- InP, Na_In center, charge -1, spin 1/2, about C3v symmetry, nucleus: In with 4 P at 2.55 to 2.56 Å, 6.18 Å from the atom with the most spin, mean of 3 alike: HSE06 (remark: the isotropic part lacks core polarization) A_iso(¹¹⁵In) -0.65 MHz, axial hyperfine parameter b for indium-115 (with A∥ = a + 2b) 4.16 MHz
- C [Fd-3m], In on C's site, charge 0, spin 1/2, about C3v symmetry, nucleus: In with 12 C at 1.89 to 2.61 Å, part of the defect, 1.95 Å from the atom with the most spin: PBEsol on HSE06 geometries (remark: the isotropic part lacks core polarization) A_iso(¹¹⁵In) -119 MHz, axial hyperfine parameter b for indium-115 (with A∥ = a + 2b) 133 MHz
- bixbyite In2O3 [Ia-3], Ru on In's site, charge +1, spin 1, on the In site with 6 O at a mean 2.18 Å, about Ci symmetry, nucleus: In with 6 O at 2.11 to 2.22 Å, 3.83 Å from the atom with the most spin, mean of 2 alike: HSE06 (remark: the isotropic part lacks core polarization) A_iso(¹¹⁵In) 14.3 MHz, axial hyperfine parameter b for indium-115 (with A∥ = a + 2b) 1.22 MHz
- wurtzite ZnO [P63mc], In on Zn's site next to N on O's site, charge +1, spin 1/2, about C1 symmetry, nucleus: In with 3 O at 2.05 to 2.07 Å and 1 N at 2.07 Å, part of the defect, 2.07 Å from the atom with the most spin: PBEsol on HSE06 geometries (remark: the isotropic part lacks core polarization) A_iso(¹¹⁵In) -167 MHz, axial hyperfine parameter b for indium-115 (with A∥ = a + 2b) 2.75 MHz
- monoclinic HfO2, Zr_Hf–In_Hf complex, charge +1, spin 1, about C1 symmetry, nucleus: In with 6 O at 2.08 to 2.33 Å, part of the defect, 2.2 Å from the atom with the most spin: DD-PBE0 on HSE06 geometries (remark: the isotropic part lacks core polarization) A_iso(¹¹⁵In) -104 MHz, axial hyperfine parameter b for indium-115 (with A∥ = a + 2b) 1.62 MHz
- GaN, V_Ga–In_Ga complex, charge 0, spin 3/2, about Cs symmetry, nucleus: In with 4 N at 2.06 to 2.15 Å, part of the defect, 3.22 Å from the atom with the most spin: PBEsol on HSE06 geometries (remark: the isotropic part lacks core polarization) A_iso(¹¹⁵In) -30.1 MHz, axial hyperfine parameter b for indium-115 (with A∥ = a + 2b) 1.10 MHz